r²SCAN+D3(BJ) run on Bi3AsO4F4 in P1 finished: computed Eg^dir = 3.868 eV
DFT (LDA) run on ZnSnF6 in #148 finished: computed Eg^dir = 2.154 eV
hybrid DFT (HSE06) run on RbCsIn2Se4 in #187 finished: computed Eg^dir = 2.096 eV
hybrid DFT (HSE06) run on GaAl3P2As2 in Pmm2, at 4.5 GPa finished: computed Eg^dir = 2.034 eV